{"formula": "B_Si substitutional defect at the interface of beta-Si3N4 on Si(111)", "case": "1.95×10¹⁴ cm⁻²", "xc": "HSE06", "remark": "another sort of site lies lower; a nearly equal site gives another shift; an idealized interface; this method failed its lab check", "relative energy E_rel on an interior Si lattice site (main interface site taken as zero) [eV]": 0.14, "site energy when replacing a host atom in the third silicon atomic layer, with the main interface site taken as zero [eV]": 0.00, "E(Si site, 2nd atomic layer of Si) − E(main interface site) [eV]": 0.01, "substitutional impurity energy on the Si site in bulk β-Si3N4, relative to the main interface site [eV]": 1.97}